Computed values

compound & theory & Mg-Cl distance (new bond in the first product) [Å] & Mg-Cl Mayer bond order (new bond in the first product) & Hirshfeld charge on the Mg in the first product [e] & Al-C distance (new bond in the second product) [Å] & Al-C Mayer bond order (new bond in the second product) & Hirshfeld charge on the Al in the second product [e] \\
\hline
gas-phase ligand exchange MgCp2 + AlCl3 → MgCpCl + AlCpCl2 & ωB97X-D3(BJ) & 2.19 & 0.96 & 0.56 & 2.19 & 2.18 & 0.46 \\